Calculated properties

1. free pair of neutral neon and iridium atoms, lowest state found, referenced to the free atoms: scalar-relativistic LDA (remark: not checked against measurements; lacks spin-orbit coupling, which matters here) pair interaction energy at an interatomic distance of 0.9 Å 130.0 eV, pair interaction energy at an interatomic distance of 1 Å 80.86 eV, pair interaction energy at an interatomic distance of 1.1 Å 49.95 eV, pair interaction energy at an interatomic distance of 1.2 Å 30.55 eV, pair interaction energy at an interatomic distance of 1.3 Å 18.56 eV, pair interaction energy at an interatomic distance of 1.4 Å 11.30 eV
2. amorphous InGaZnO4 of low density (4.75 g/cm³), O atom (bonded to 3 In and 1 Zn at 2.07 to 2.45 Å), defect-free, quenched sample 8: DFT-r2SCAN (remark: such values missed their lab check; a learned potential made the glass) ¹⁷O quadrupole coupling constant (C_Q) 2.63 MHz, η (EFG) 0.51
3. F on O's site in amorphous Ga2O3, at an O site originally bonded to Ga at 1.83 Å, Ga at 1.91 Å, Ga at 1.92 Å: HISS (remark: a learned potential made the glass; not checked against measurements; one site in one model) reaction energy E$_r$ for occupying the vacant O site from ½F$_2$ (charge state going from 0 to +1, electron chemical potential at the CBM, negative if downhill) -3.22 eV, reaction energy E$_r$ for occupying the vacant O site from ½F$_2$ (charge state going from +2 to +1, electron chemical potential at the CBM, negative if downhill) -5.50 eV
4. perovskite SrTiO$_3$ with 2 Nd substituting for Sr and 1 Sr vacancy per 4 formula units, most stable configuration found, fully relaxed, monoclinic Cm, pseudocubic a ≤ b ≤ c: DFT-PBEsol (remark: not checked against measurements) cell length a 3.813 angstrom, lattice parameter b 3.863 angstrom, c-axis length 3.866 angstrom, volume per formula unit 56.94 Å3, mean octahedron–anion–octahedron bond angle 161.6 deg, maximum deviation of the cell angles from 90° 0.1 deg
5. adsorbed CH$_3$CH(CH$_3$)NH on Si-terminated NiSi$_2$(111): rev-vdW-DF2 Bader net charge Q$_{ads}$ -0.72 e, adsorbate-induced work function change, one adsorbate per 1.15 nm² -0.41 eV, top harmonic vibrational frequency of the adsorbed species 3429 cm^-1
6. N-doped amorphous Ga-Zn-O (one N_O, Ga:Zn = 2:1), on a threefold-coordinated O site with Ga (1.83, 1.94 Å) and Zn (2.09 Å) neighbors in the pristine host: DD-PBE0 (remark: a learned potential made the glass; not checked against measurements, and a related check on crystals missed; a single hole may be bound too weakly; one site in one model; includes a lasting rearrangement of the glass) (+1/0) thermodynamic transition level below the conduction band edge 2.39 eV, (+1/0) thermodynamic transition level above the valence band edge 2.27 eV
7. the reaction SiCl3CH3* → SiCl2CH3* + Cl* on Ni(111): RPBE//rev-vdW-DF2 transition-state energy relative to the gas-phase reactant 1.29 eV
8. bare NiAl(110), F atom (bonded to 2 Al of the surface; one of 2 alike) of reacted XeF2 (split into Xe (with no bond to the surface) and 2 × F (on Al)), coverage 1.08 per nm²: r²SCAN on r²SCAN+rVV10 geometries (remark: other products may be lower) Bader charge on F in the ground state -0.94 e, atoms-in-molecules (AIM) charge on F with the core vacancy present and its charge counted -0.16 e, Bader electrons gained by the adsorbate upon core-hole creation (overestimates the charge transfer) 0.26
9. hafnon (HfSiO$_4$), vacant O site, lowest-energy structure taken separately for each charge: DD-r²SCAN (remark: the spin is unsure; not checked against measurements) V$_{rel}$ (q = -2, E$_F$ = VBM) 1.3 Å3, ΔV$_{rel}$ (q = -2, E$_F$ = E$_C$) -6.5 Å3, biaxial strain coefficient of the formation energy ((001) plane, tensile strain positive) in charge state -2, Fermi energy at the valence-band maximum 49 meV/%, minimum ∂E$_{form}$/∂ε over orientations, uniaxial tension along [100] with lateral relaxation, charge state -2, Fermi level at E$_v$ 5 meV/%, upper limit over orientations of the formation energy vs. tensile strain slope, uniaxial stress along [100], charge -2, Fermi energy at the valence band edge 41 meV/%
10. the gas-phase dissociative ionization e⁻ + GeFI3 → GeFI2⁺ + I + 2 e⁻: B2GP-PLYP-D3(BJ)//ωB97X-D3(BJ) (remark: not checked against measurements) thermochemical threshold at 0 K 10.45 eV
11. gas-phase dissociation GeMe(NH2)2⁻ → GeMe(NH2) + NH2⁻: ωB97M-V//ωB97X-D3(BJ) (remark: not checked against measurements) D(0 K) 2.55 eV
12. pristine Ir(111), C atom (bonded to 2 O and C) of intact adsorbed EtCOOH, adsorption density 0.98 nm⁻²: RPBE ΔSCF on r²SCAN+rVV10 geometries (remark: not checked against measurements) C 1s XPS chemical shift from C bound to 2 O and one C in gas-phase CH3CH2COOH, with the work function of the surface before adsorption added -1.93 eV
13. a-SiO$_2$ with a surface OH coverage of 4.1 per nm², reaction Ru(C6H6)(chd) → Ru(C6H6)* + chd (with further changes of bonds; Ru(C6H6)(chd) = (benzene)(1,3-cyclohexadiene)ruthenium), 1.45 nm² supercell, gas pressure 10 Pa: transition-state theory on optB88-vdW//r²SCAN+rVV10 (remark: r2SCAN+rVV10 missed its lab check on sticking probabilities; a lower path may exist; an upper limit; one patch of a glass that a learned potential made; other bonds change too; the adsorbed product is no minimum; the products lie above the transition state; the slab has a lower form) log₁₀ of the net reaction rate per surface site (s⁻¹) at 150 °C, side reactions ignored -4.8, log₁₀ of the net reaction rate per surface site (s⁻¹) at 250 °C, side reactions ignored -3.8, log₁₀ of the net reaction rate per surface site (s⁻¹) at 350 °C, side reactions ignored -3.4, log₁₀ of the net reaction rate per surface site (s⁻¹) at 450 °C, side reactions ignored -3.0
14. bare W(110) surface, butylsilane adsorbed, lateral cell area: 1.13 nm²: r²SCAN+rVV10 adsorption-induced dipole moment per cell, positive if its positive end points away from the surface 0.47 e Å, ΔΦ$_{ads}$ -0.75 eV, zero-point energy correction to the adsorption energy -0.07 eV, adsorption entropy ΔS$_{ads}$ at 250 °C and 1 bar, harmonic approximation -201 J/(mol K)
15. a 6-atom Al cluster on Ru(0001), with a full layer of H in fcc hollows, lowest heaped or upright form: r²SCAN+rVV10 min. d(Al–Al), intracluster 2.44 angstrom, shortest bond length to surface H 1.91 angstrom, cluster-projected net spin moment, Hirshfeld scheme 0.0 μB, cluster/support interaction energy with the isolated cluster kept at its adsorbed geometry (positive for attraction) 9.45 eV
16. HfZrO4 in Pc, Co on Hf's site, net spin 4 μB at charge -1 and 3 μB at charge -2: HISS (remark: such values missed their lab check) ΔE$_{rel}$ at q = -1, initial geometry q = -2 1.11 eV, electron–phonon coupling strength (Huang–Rhys factor) in charge state -1, from the geometry of charge state -2 23, effective phonon energy at charge -1, -1/-2 configuration coordinate 42 meV, ΔE$_{rel}$ at q = -2, initial geometry q = -1 1.24 eV, electron–phonon coupling strength (Huang–Rhys factor) in charge state -2, from the geometry of charge state -1 27, effective phonon energy at charge -2, -1/-2 configuration coordinate 40 meV
17. Cu in Fm$\bar{3}$m, Ag at a substitutional site: DFT-r2SCAN defect relaxation volume (216-site supercell) 6.6 Å3, distance from the point-defect atom to the closest copper atom 2.59 angstrom, Bader charge of the Ag defect atom -0.18 e
18. a shorted capacitor of wurtzite Al0.67Sc0.33N (0001) between W-ended WN(0001) electrodes, 8 cation planes thick, ordered alloy with zigzag chains of the rarer cation, NiAs-type WN strained to fit the film, abrupt single-domain model: r²SCAN+rVV10 (remark: not checked against measurements) zero-field out-of-plane polarisation of the structure at the film centre, referenced to the layered hexagonal structure 111.6 μC cm⁻², electric displacement field at the center of the film 114.3 μC cm⁻², ε$_{zz}$ at the film center (relative to bulk at the same in-plane lattice) 0.6 %, average out-of-plane polar off-centering of cations relative to anions in the bulk 0.50 angstrom
19. aluminum-doped ZrO$_2$ in the polar Pca2_1 phase, Al on 6.25% of cation sites with compensating V_O on 1.56% of O sites, zero stress, single Zr$_{30}$Al$_2$O$_{63}$ SQS, lowest-energy unconstrained switching path found, 32 f.u. reversed: DFT-PBEsol (remark: not checked against measurements) polarization reversal barrier 24.4 meV per formula unit
20. gas-phase PH$_3$⁺ formation via e⁻ + Co(CO)(NO)(PH$_3$) → Co(CO)(NO) + PH$_3$⁺ + 2e⁻: ωB97M-V//ωB97X-D3(BJ) (remark: not checked against measurements; spin-contaminated) thermochemical threshold at 0 K 10.91 eV
21. amorphous InGaZnO_x (In/Ga/Zn molar ratio 4/2/3), H atom (neighbours Zn at 1.72 Å (which has 4 O), In at 2.38 Å (5 O); nearest O at 2.33 and 2.63 Å) with the most spin in its sphere at interstitial H (charge 0; as H on metal; nearest metals Zn at 1.7 Å, In at 2.4 Å, Zn at 3.0 Å, In at 3.2 Å and Zn at 3.2 Å): LAK on r²SCAN geometries (remark: a learned potential made the glass; the structure isn't a minimum in HSE06; this form is never the stable one in HSE06) atomic s spin population ρ$_s$ in the PAW sphere 0.219 electrons
22. 3-layer WSe$_2$ with mixed 3R/2H stacking (AbA BcB CbC), anion positions in capital letters, lowest atomic plane first: DFT (LDA) (remark: not checked against measurements) valence band maximum with respect to the top-surface vacuum level -5.130 eV, E$_{CBM}$ − E$_{vac}$ (top side) -4.048 eV
23. CoSi in P213, C on Si's site: LAK + defect scattering theory (remark: not checked against measurements; only the initial slope, as a whole at.% may add far less; may not be converged with the cell's size) dρ_0/dc (c → 0) 86.6 μΩ cm per at.%
24. SiF$_2$O(SiH$_2$O)$_2$ ring + OH⁻ reaction (aqueous, Si-O cleavage at SiF$_2$-O, strained SiO$_2$ cluster model), 3 additional explicit water molecules, 1 M etchant, associative mechanism: LC-ωPBE-D3(BJ)/SMD//B3LYP-D4 (remark: this method missed its lab check) overall free-energy barrier ΔG‡ (25 °C, largest climb from the reactants or any earlier minimum) 42.1 kJ mol⁻¹, log10 of the per-bond transition state theory rate in s⁻¹ at 25 °C in 1 M etchant 5.4